{"compound": "Rb₂GeTe₅", "space_group": "I4/mcm", "method": "r2SCAN+rVV10", "mass per unit volume [g/cc]": 5.14, "energy relative to the most stable decomposition products [meV atom⁻¹]": 0, "cohesive energy E_c [eV atom⁻¹]": 2.87}